Computed values

DFT (r2SCAN) predicts that O$_8$PuSc$_2$Tl [Cmmm] has a Tl 6s orbital occupancy per atom of 0.7, a normalized first moment of the occupied Tl 6s projected density of states about the VBM of -5.33 eV, a Tl 6p orbital occupancy per atom of 0.6, a normalized first moment of the occupied Tl 6p projected density of states about the VBM of -3.13 eV, a Sc 3d orbital occupancy per atom of 1.1 and a normalized first moment of the occupied Sc 3d projected density of states about the VBM of -2.64 eV.
DFT (r2SCAN) gives Al$_3$MgY [Cmcm] an yttrium electric field gradient (V$_{zz}$) of -4.42 ×10²¹ V/m², an asymmetry parameter of the electric field gradient at Y of 0.28, a magnesium electric field gradient (V$_{zz}$) of -0.71 ×10²¹ V/m², an asymmetry parameter of the electric field gradient at Mg of 0.10, a Mg NQCC (absolute value) of 3.41 MHz and a frequency of the uppermost Mg NQR line of 1.02 MHz.
DFT (r2SCAN) predicts that Ta3Fe8In [P3m1] has a ρλ product along the least favorable axis of 23.7 ×10⁻¹⁶ Ω m² and a spin polarization of the current of -12 %.
hybrid DFT (HSE06) predicts that CoGd$_2$O$_5$Ra [Immm] has a computed smallest valence-to-conduction band separation at the same k-point of 3.46 eV and a computed fundamental gap including spin–orbit effects of 3.47 eV.
r2SCAN+rVV10 gives Cl$_6$GeRb$_2$Sr [P2$_1$/c] a mean Bader effective charge Q$_B$ of Rb of 0.87 e, a mean Bader effective charge Q$_B$ of Sr of 1.61 e, a mean Bader effective charge Q$_B$ of Ge of 1.21 e and a mean Bader effective charge Q$_B$ of Cl of -0.76 e.
DFT (r2SCAN) gives O$_7$Ru$_2$Sm$_2$ pyrochlore a total moment (4f moments not included) of 0.00 μB per formula unit.
DFT (r2SCAN) predicts that BBaRh$_4$ [P6/mmm] has a magnetic moment per atom of 0.2 Bohr magnetons per atom.
DFT (r2SCAN) predicts that Al$_2$CaZn$_{10}$ [Fmmm] has a Zn 3d orbital occupancy per atom of 10, a normalized first moment of the occupied Zn 3d projected density of states about E$_F$ of -7.89 eV, an Al 3p orbital occupancy per atom of 3.3 and a normalized first moment of the occupied Al 3p projected density of states about E$_F$ of -4.21 eV.